At the r²SCAN+rVV10 level, C7H13NO2S2 (P21) shows an average Bader charge of C of 0.32 e, an average Bader charge of H of 0.10 e, an average Bader charge of O of -1.24 e, an average Bader charge of N of -1.06 e and an average Bader charge of S of -0.02 e.
At the r²SCAN+rVV10 level, C<sub>14</sub>H<sub>17</sub>N<sub>3</sub>O<sub>2</sub> (C2) shows an average Bader charge of C of 0.13 e, an average Bader charge of H of 0.07 e, an average Bader charge of O of -1.19 e and an average Bader charge of N of -0.18 e.
According to r²SCAN+U, CuMnCr<sub>2</sub>O<sub>6</sub> (P1) has an average Bader charge of Cu of 1.24 e, an average Bader charge of Mn of 1.97 e, an average Bader charge of Cr of 1.90 e and an average Bader charge of O of -1.17 e.
According to r²SCAN, CoHC<sub>5</sub>O<sub>4</sub> (C2/m) has an average Bader charge of Co of 1.49 e, an average Bader charge of H of 0.11 e, an average Bader charge of C of 0.69 e and an average Bader charge of O of -1.26 e.
According to r²SCAN, Sr3Ca2Pd2 (C2/m) has an average Bader charge of Sr of 1.04 e, an average Bader charge of Ca of 0.92 e and an average Bader charge of Pd of -2.48 e.
At the r²SCAN level, Ba<sub>2</sub>Cu<sub>6</sub>GaSi (R-3m) shows an average Bader charge of Ba of 1.22 e, an average Bader charge of Cu of -0.32 e, an average Bader charge of Ga of -0.35 e and an average Bader charge of Si of -0.14 e.
According to r²SCAN+rVV10, TlSrSeCl (R3m) has an average Bader charge of Tl of 0.53 e, an average Bader charge of Sr of 1.54 e, an average Bader charge of Se of -1.23 e and an average Bader charge of Cl of -0.84 e.
At the r²SCAN level, Ti<sub>12</sub>Al<sub>3</sub>Si (Pmmm) shows an average Bader charge of Ti of 0.55 e, an average Bader charge of Al of -1.51 e and an average Bader charge of Si of -2.00 e.
At the r²SCAN level, SrMn4Sb12 (Im-3) shows an average Bader charge of Sr of 1.41 e, an average Bader charge of Mn of 0.59 e and an average Bader charge of Sb of -0.31 e.
According to r²SCAN, Zr3Ga (Pm-3n) has an average Bader charge of Zr of 0.54 e and an average Bader charge of Ga of -1.62 e.
According to r²SCAN, Pd<sub>2</sub>PtGe (P4/mmm) has an average Bader charge of Pd of -0.08 e, an average Bader charge of Pt of -0.46 e and an average Bader charge of Ge of 0.63 e.
At the r²SCAN+rVV10 level, CsReO<sub>2</sub>F<sub>4</sub> (P-42<sub>1</sub>m) shows an average Bader charge of Cs of 0.96 e, an average Bader charge of Re of 3.26 e, an average Bader charge of O of -0.77 e and an average Bader charge of F of -0.67 e.